alpha-cristobalite SiO₂ (101) surface, single silanol coverage 4.9 /nm², reaction O-Mg(C5H5)* + H2O + H2O → O-Mg(OH)* + CpH + H2O (co-reactant's ligand exchange; following O-H* + MgCp2 → O-Mg(C5H5)* + CpH; the grafted Mg is bonded to one O and one OH of the surface), 1.63 nm² cell by rev-vdW-DF2//r²SCAN+rVV10 (remark: r2SCAN+rVV10 missed its lab check on barriers) -> activation barrier relative to the adsorbed state 1.02 eV, TS energy vs. separated reactants -0.83 eV, activation energy of the reverse reaction starting from the adsorbed products 0.82 eV, Ea,overall incl. desorption (largest energy increase from any state to a later one) 1.65 eV